Calculated properties

## a-In-Ga-O (cation ratio In:Ga = 3:1), O atom (bonded to 4 In at 2.04 to 2.30 Å), quenched, defect-free, sample ID 4
LAK on r2SCAN geometries results
remark: such values missed their lab check; a learned potential made the glass
¹⁷O QCC (C_Q): -2.72 MHz

## Ga2O3 (amorphous), O atom (bonded to 3 Ga; 2.66 Å from the defect) at an O vacancy (charge 0; the missing O was bonded to 4 Ga; nearest metals Ga at 1.5 Å, Ga at 1.8 Å, Ga at 2.3 Å, Ga at 2.3 Å and Ga at 3.4 Å)
HSE06 on r2SCAN geometries results
remark: such values missed their lab check; a learned potential made the glass
¹⁷O QCC (C_Q): -4.16 MHz

## a-Ga-Zn-O (cation ratio Ga:Zn = 1:5), O atom (bonded to 4 Zn; 3.32 Å from the defect) at an O vacancy (charge +2; the missing O was bonded to 4 Zn; nearest metals Zn at 2.3 Å, Zn at 2.7 Å, Zn at 2.8 Å, Zn at 3.4 Å and Zn at 3.7 Å)
LAK on r2SCAN geometries results
remark: such values missed their lab check; a learned potential made the glass
¹⁷O QCC (C_Q): 2.21 MHz

## amorphous In-Ga-Zn oxide (In:Ga:Zn = 4:1:1), O atom (bonded to 2 In and 1 Ga at 1.83 to 2.21 Å), defect-free, quenched sample 1
r²SCAN results
remark: such values missed their lab check; a learned potential made the glass
¹⁷O QCC (C_Q): 4.92 MHz
electric-field-gradient (EFG) asymmetry η: 0.41

## amorphous InGaZnO4 (cooled at 270 K/ps), O atom (bonded to 1 In, 2 Ga and 1 Zn; 3.82 Å from the defect) at interstitial H (charge -1; as H on metal; nearest metals Zn at 1.7 Å, In at 1.8 Å, Ga at 2.5 Å, Zn at 3.3 Å and Zn at 3.3 Å)
LAK on r2SCAN geometries results
remark: such values missed their lab check; a learned potential made the glass; usually not the lowest form at this charge
¹⁷O QCC (C_Q): 2.03 MHz

## amorphous indium gallium zinc oxide with an atomic ratio of In:Ga:Zn = 5:1:3, O atom (of a hydroxyl; neighbours In at 2.18 Å (which has 6 O), Zn at 2.20 Å (6 O), In at 2.25 Å (6 O); H at 0.978 Å; 0.98 Å from the defect) at interstitial H (charge +1; as a hydroxyl; nearest metals In at 2.6 Å, Zn at 2.6 Å, In at 2.6 Å, In at 2.6 Å and In at 2.7 Å)
HSE06 on r2SCAN geometries results
remark: such values missed their lab check; a learned potential made the glass
¹⁷O QCC (C_Q): -4.99 MHz
electric-field-gradient (EFG) asymmetry η: 0.16

## amorphous In-Ga-Zn oxide (In:Ga:Zn = 1:2:1), O atom (bonded to 3 In and 1 Ga; 3.60 Å from the defect) at an O vacancy holding two H (charge +2; as one H on metal and a hydroxyl; the missing O was bonded to 1 In, 2 Ga and 1 Zn; nearest metals Ga at 1.7 Å, Ga at 2.2 Å, In at 2.4 Å, Zn at 2.5 Å and Zn at 3.6 Å)
HSE06 on r2SCAN geometries results
remark: such values missed their lab check; a learned potential made the glass
¹⁷O QCC (C_Q): -2.82 MHz

## amorphous indium gallium zinc oxide with an atomic ratio of In:Ga:Zn = 3:1:2, O atom (bonded to 3 In and 1 Zn; 3.01 Å from the defect) at interstitial H (charge +1; as a hydroxyl; nearest metals In at 2.6 Å, In at 2.6 Å, In at 2.7 Å, Ga at 2.8 Å and Ga at 2.9 Å)
r²SCAN results
remark: such values missed their lab check; a learned potential made the glass
¹⁷O QCC (C_Q): 2.23 MHz
electric-field-gradient (EFG) asymmetry η: 0.88

## amorphous indium gallium zinc oxide with an atomic ratio of In:Ga:Zn = 1:1:4, O atom (bonded to 1 Ga and 3 Zn at 1.87 to 2.04 Å), quenched, defect-free, sample ID 1
r2SCAN with semicore states results
remark: such values missed their lab check; a learned potential made the glass; the sign means little, as η is near 1
¹⁷O QCC (C_Q): 1.61 MHz

## amorphous indium gallium zinc oxide with an atomic ratio of In:Ga:Zn = 10:1:1, O atom (bonded to 4 In at 2.09 to 2.32 Å), quenched, defect-free, sample ID 2
HSE06 on r2SCAN geometries results
remark: such values missed their lab check; a learned potential made the glass
¹⁷O QCC (C_Q): 3.60 MHz

## amorphous Ga-Zn oxide (Ga:Zn = 2:1), O atom (bonded to 1 Ga and 3 Zn; 2.96 Å from the defect) at an O vacancy (charge +2; the missing O was bonded to 1 Ga and 2 Zn; nearest metals Ga at 1.9 Å, Zn at 2.9 Å, Ga at 2.9 Å, Zn at 3.0 Å and Zn at 3.1 Å)
r²SCAN results
remark: such values missed their lab check; a learned potential made the glass
¹⁷O QCC (C_Q): 4.61 MHz
electric-field-gradient (EFG) asymmetry η: 0.84

## amorphous indium gallium zinc oxide with an atomic ratio of In:Ga:Zn = 2:1:1, O atom (neighbours Ga at 1.84 Å (which has 4 O), In at 2.13 Å (6 O), In at 2.19 Å (6 O); 2.58 Å from the defect) at interstitial H (charge -1; as H on metal; nearest metals In at 1.8 Å, Ga at 2.6 Å, Zn at 2.7 Å, Zn at 2.7 Å and In at 2.7 Å)
HSE06 on r2SCAN geometries results
remark: such values missed their lab check; a learned potential made the glass; usually not the lowest form at this charge; includes a lasting rearrangement of the glass
¹⁷O QCC (C_Q): 4.67 MHz
electric-field-gradient (EFG) asymmetry η: 0.78

## amorphous indium gallium zinc oxide with an atomic ratio of In:Ga:Zn = 1:1:2, O atom (bonded to 2 In and 2 Zn at 1.84 to 2.12 Å), quenched, defect-free, sample ID 2
r²SCAN results
remark: such values missed their lab check; a learned potential made the glass
¹⁷O QCC (C_Q): 2.16 MHz
electric-field-gradient (EFG) asymmetry η: 0.86

## amorphous indium gallium zinc oxide with an atomic ratio of In:Ga:Zn = 1:4:1, O atom (bonded to 2 In and 1 Ga at 1.85 to 2.14 Å), quenched, defect-free, sample ID 2
HSE06 on r2SCAN geometries results
remark: such values missed their lab check; a learned potential made the glass
¹⁷O QCC (C_Q): 5.55 MHz

## a-In-Ga-O (cation ratio In:Ga = 1:1), O atom (bonded to 1 In and 2 Ga; 3.10 Å from the defect) at an O vacancy holding two H (charge 0; as two H on metals; the missing O was bonded to 1 In and 2 Ga; nearest metals Ga at 1.8 Å, In at 2.1 Å, Ga at 2.9 Å, Ga at 3.0 Å and Ga at 3.3 Å)
r²SCAN results
remark: such values missed their lab check; a learned potential made the glass; includes a lasting rearrangement of the glass
¹⁷O QCC (C_Q): 5.69 MHz
electric-field-gradient (EFG) asymmetry η: 0.55

## amorphous indium gallium zinc oxide with an atomic ratio of In:Ga:Zn = 2:2:1, O atom (bonded to 2 In, 1 Ga and 1 Zn; 2.85 Å from the defect) at interstitial H (charge -1; as H on metal; nearest metals Ga at 1.8 Å, In at 2.0 Å, In at 2.7 Å, In at 3.0 Å and Ga at 3.0 Å)
HSE06 on r2SCAN geometries results
remark: such values missed their lab check; a learned potential made the glass; usually not the lowest form at this charge
¹⁷O QCC (C_Q): 4.23 MHz

## amorphous indium gallium zinc oxide with an atomic ratio of In:Ga:Zn = 4:2:3, O atom (neighbours Ga at 1.91 Å (which has 4 O), Zn at 2.00 Å (3 O), In at 2.13 Å (5 O); 2.35 Å from the defect) at an O vacancy holding one H (charge -1; as H on metal; the missing O was bonded to 1 In, 1 Ga and 2 Zn; nearest metals Zn at 1.6 Å, In at 2.0 Å, In at 2.2 Å, Zn at 2.3 Å and Ga at 3.0 Å)
LAK on r2SCAN geometries results
remark: such values missed their lab check; a learned potential made the glass; it may ionize in a larger cell; metals trap two of the electrons, and in HSE06 such forms are almost never as stable as charge +1
¹⁷O QCC (C_Q): 4.62 MHz
electric-field-gradient (EFG) asymmetry η: 0.66

## a-Ga-Zn-O (cation ratio Ga:Zn = 1:2), O atom (bonded to 4 Zn; to 1 Ga and 2 Zn without the defect; 3.77 Å from the defect) at an O vacancy holding one H (charge -1; as H on metal; the missing O was bonded to 2 Ga and 2 Zn; nearest metals Ga at 1.8 Å, Zn at 2.6 Å, Zn at 2.8 Å, Zn at 3.3 Å and Zn at 3.4 Å)
r²SCAN results
remark: such values missed their lab check; a learned potential made the glass; metals trap two of the electrons, and in HSE06 such forms are almost never as stable as charge +1; includes a lasting rearrangement of the glass
¹⁷O QCC (C_Q): 2.54 MHz
electric-field-gradient (EFG) asymmetry η: 0.87

## amorphous indium gallium zinc oxide with an atomic ratio of In:Ga:Zn = 2:1:2, O atom (bonded to 2 In, 1 Ga and 1 Zn; 3.74 Å from the defect) at an O vacancy holding one H (charge +1; as H on metal; the missing O was bonded to 1 In and 2 Ga; nearest metals Ga at 2.1 Å, Ga at 2.4 Å, In at 2.7 Å, Zn at 3.2 Å and Zn at 3.2 Å)
LAK on r2SCAN geometries results
remark: such values missed their lab check; a learned potential made the glass
¹⁷O QCC (C_Q): -2.78 MHz

## a-In-Zn-O (cation ratio In:Zn = 1:3), O atom (bonded to 1 In and 3 Zn; 3.62 Å from the defect) at an O vacancy holding two H (charge +2; as one H on metal and a hydroxyl; the missing O was bonded to 1 In and 3 Zn; nearest metals Zn at 1.9 Å, Zn at 1.9 Å, In at 2.4 Å, Zn at 2.5 Å and Zn at 3.0 Å)
r²SCAN results
remark: such values missed their lab check; a learned potential made the glass
¹⁷O QCC (C_Q): 1.01 MHz
electric-field-gradient (EFG) asymmetry η: 0.88

## a-In-Zn-O (cation ratio In:Zn = 1:2), O atom (bonded to 3 In; 1.83 Å from the defect) at interstitial H (charge +1; as a hydroxyl; nearest metals Zn at 2.5 Å, Zn at 2.5 Å, In at 2.7 Å, In at 2.9 Å and Zn at 3.1 Å)
LAK on r2SCAN geometries results
remark: such values missed their lab check; a learned potential made the glass; includes a lasting rearrangement of the glass
¹⁷O QCC (C_Q): 2.65 MHz

## In2O3 (amorphous), O atom (bonded to 3 In at 2.10 to 2.19 Å), quenched, defect-free, sample ID 4
r²SCAN results
remark: such values missed their lab check; a learned potential made the glass
¹⁷O QCC (C_Q): 4.59 MHz
electric-field-gradient (EFG) asymmetry η: 0.72

## a-Ga-Zn-O (cation ratio Ga:Zn = 5:1), O atom (bonded to 3 Ga; to 4 Ga without the defect; 3.39 Å from the defect) at interstitial H (charge -1; as H on metal; nearest metals Ga at 1.6 Å, Ga at 2.4 Å, Ga at 2.9 Å, Ga at 3.0 Å and Zn at 3.1 Å)
HSE06 on r2SCAN geometries results
remark: such values missed their lab check; a learned potential made the glass; usually not the lowest form at this charge
¹⁷O QCC (C_Q): 3.50 MHz

## a-In-Ga-O (cation ratio In:Ga = 1:5), O atom (bonded to 3 Ga; to 1 In and 2 Ga without the defect; 2.43 Å from the defect) at interstitial H (charge -1; as H on metal; nearest metals Ga at 1.7 Å, In at 2.0 Å, Ga at 3.1 Å, Ga at 3.2 Å and Ga at 3.2 Å)
LAK on r2SCAN geometries results
remark: such values missed their lab check; a learned potential made the glass; usually not the lowest form at this charge; includes a lasting rearrangement of the glass
¹⁷O QCC (C_Q): 4.52 MHz

## amorphous indium gallium zinc oxide with an atomic ratio of In:Ga:Zn = 1:3:6, O atom (bonded to 3 Zn; 2.97 Å from the defect) at an O vacancy holding one H (charge -1; as H on metal; the missing O was bonded to 2 Ga and 2 Zn; nearest metals Ga at 1.3 Å, Zn at 1.8 Å, Zn at 2.0 Å, Zn at 3.1 Å and Ga at 3.6 Å)
r²SCAN results
remark: such values missed their lab check; a learned potential made the glass; metals trap two of the electrons, and in HSE06 such forms are almost never as stable as charge +1; includes a lasting rearrangement of the glass
¹⁷O QCC (C_Q): 4.26 MHz
electric-field-gradient (EFG) asymmetry η: 0.47

## amorphous In-Ga-Zn oxide (In:Ga:Zn = 2:3:1), O atom (bonded to 2 In and 2 Ga; 3.76 Å from the defect) at interstitial H (charge -1; as H on metal; nearest metals In at 1.8 Å, In at 2.1 Å, Ga at 2.9 Å, In at 3.0 Å and Ga at 3.4 Å)
HSE06 on r2SCAN geometries results
remark: such values missed their lab check; a learned potential made the glass; usually not the lowest form at this charge
¹⁷O QCC (C_Q): -1.75 MHz